Calculations on Sr5BiPO2 (space group Cm, no. 8) with mBEEF yield a cell volume per atom of 28.3 Å³/atom.